When the ligand transfer F* + Al(CH3)3 → CH3* + AlF(CH3)2, which hands CH3 to a top Hf atom (originally bonded to 6 F) on HfF₄ (amorphous) (1.39 nm² slab cell) is calculated with HSE06-D3(BJ)//r2SCAN+rVV10 (remark: r2SCAN+rVV10 missed its lab check on barriers; a higher saddle may lie on the way; a lower path may exist; a more strongly bound state lies off this path; one site of one small amorphous model), the overall energy barrier, desorption included (largest energy rise from any state to any later state) is 1.76 eV. When the Se–B complex (SeSi–BSi) in diamond cubic Si (total magnetic moment 0 μB for q = +1 and 1 μB for q = 0) is calculated with DD-r2SCAN + one-dimensional multiphonon theory with HSE06 coupling (remark: from an extrapolated curve; other routes probably dominate; such values missed their lab check badly, and real capture can be far faster), the direct MPE electron capture cross section at 300 K (initial charge +1) is 1.1e-18 cm². When the band of the Si-O stretch of OH bonded to Si (one mode per cell) at the reacting site after the step O-H* + SiMe3(NMe2) → O-SiMe3* + HNMe2 on β-Si₃N₄(0001) surface terminated with 6.0 OH and 6.0 NH per nm² (1.5 nm² per periodic cell) is calculated with r2SCAN+rVV10 (remark: the product may have lower forms), the ⟨d⟩ of the stretching bonds is 1.634 Å and the Cartesian force constant of the bonded pair projected onto the bond axis is 25.6 eV/Å². We ran r2SCAN+rVV10//rev-vdW-DF2 on the reaction CCC* → C2* + C* on Ru(10-15) precovered with 14.8 O per nm² (1.35 nm² cell) (remark: the same calculation in rev-vdW-DF2 missed its lab check on clean surfaces' barriers; the surface itself rearranges; the layer rearranges into a higher form than its reference, and a lower one may exist; the search may have missed a lower arrangement of the layer; only an estimate, as no saddle converged) and found that its activation energy from the adsorbed reactant is 0.54 eV, its E_a,rev (from separately adsorbed products) is 1.28 eV and its difference in gas-referenced transition-state energy between the covered and clean surfaces (covered − clean) is 3.46 eV. We ran PBEsol on r2SCAN geometries on interstitial Mg in Ti2AlC (space group P63/mmc) (remark: not checked against measurements; it pushes an atom of Al off its site) and found that its E_sol(Mg) vs. bulk Mg is 1.96 eV. When the reaction SiI3N(CH3)2* → N(CH3)2* + SiI3* on Mo/Si-terminated tetragonal MoSi2(110) is calculated with harmonic transition-state theory on RPBE//rev-vdW-DF2, the base-10 logarithm of the forward reaction rate constant in s⁻¹ at 200 °C is -0.1, the base-10 logarithm of the forward reaction rate constant in s⁻¹ at 300 °C is 2.2, the base-10 logarithm of the forward reaction rate constant in s⁻¹ at 400 °C is 3.8, the 300 °C reverse rate constant per site at unit coverages, log10(k/s⁻¹) is -1.6 and the log10 of the reactive sticking coefficient at 300 °C is -7.2. When a Si atom (in C4H13N2Si; bonded to H and 2 N, and to N of the surface) of reacted SiH(NMe2)3 (split into C4H13N2Si (on Ga and N) and C2H6N (on Ga)) on bare GaN(10-10) (coverage 1.01 per nm²) is calculated with r2SCAN ΔSCF on r2SCAN+rVV10 geometries (remark: its lab check passed, but had no case like this; other products may be lower), the Si 2p3/2 binding energy (referenced to the vacuum level of the adsorbate-free surface, calibrated to one measured line) is 106.50 eV. When V_O near the a-ZrO₂/a-Al₂O₃ interface (0.6 Å into the amorphous ZrO2 from interface 1, total charge +2, reaction: H in the O vacancy + H on a nearby anion → the vacancy + H2) is calculated with r²SCAN (remark: one path at one site in one model; the start is hardly a minimum; the reactants have a lower arrangement; the products have a lower arrangement; only H's modes are counted, with one too many at the saddle; not checked against measurements), the zero-point energy contribution to the forward reaction barrier for hydrogen (¹H) is -0.069 eV, the ΔE_ZPE‡ (forward, D) is -0.049 eV, the ΔZPE‡_rev (H) is -0.049 eV, the change in reverse barrier height due to zero-point energy, D case is -0.034 eV, the zero-point vibrational energy (ZPVE) correction to the energy of reaction, with H is -0.020 eV and the ΔE_ZPE (reaction, D) is -0.014 eV. We ran transition-state theory with Eckart tunneling on ωB97M-V//ωB97X-D3(BJ) on the gas-phase ligand exchange Cu(hfac)(vtms) + BH3 → CuH(vtms) + BH2OC(CF3)(CHC(CF3)(O)) (hfac: hexafluoroacetylacetonate, vtms: vinyltrimethylsilane, SiC5H12) (remark: not checked against measurements; overstated, as the saddle lies below the reactants) and found that its log10(k_∞/k_coll) at 100 °C is -1.4, its log10(k_∞/k_coll) at 200 °C is -0.7, its log10(k_∞/k_coll) at 300 °C is -0.9 and its log10(k_∞/k_coll) at 400 °C is -1.4. When substitutional Zr on the Cu site in amorphous Cu₅₀Ta₅₀ (averaged over sites) is calculated with RPBE on r2SCAN geometries (remark: the same calculation in r2SCAN missed its lab check; a learned potential made the glass; only 1 site gave a value; sites were chosen for an easy hop of the host's atom), the vacancy-assisted diffusion activation energy measured from the Cu self-diffusion value (difference of migration barriers, less the binding to the vacancy) is -0.60 eV. We ran RPBE//rev-vdW-DF2 on Si₃H₈* → SiH₃SiH₂SiH₂* + H* on Br-precovered, Si-terminated NbSi₂(101̄2) (6.5 Br/nm²) (slab cell with a surface area of 1.53 nm²) (remark: the surface itself rearranges; the layer rearranges into a higher form than its reference, and a lower one may exist; the barrier may be far too high, as the top wasn't joined to the reactant; getting through the layer probably has a higher barrier; no saddle, as the path falls straight to the products) and found that its top of the proposed energy profile, with the gas-phase reactant as the zero of energy is 1.35 eV. We ran TASK on r2SCAN+rVV10 geometries on a shorted capacitor of tetragonal (P42/nmc) HfO2 (100) between O-ended RuO2(100) electrodes (8 cation planes thick, clamped to the polar phase's lattice, pseudocubic indices, fourfold axis in the plane along the polar phase's long axis, rutile RuO2 strained to fit the film, abrupt single-domain model) (remark: the same calculation in HSE06 missed its lab check; the film's middle turned polar; an electrode reconstructed) and found that its average electron Schottky barrier of the top and bottom interfaces is 3.75 eV and its average p-type Schottky barrier height of the two interfaces is 2.06 eV.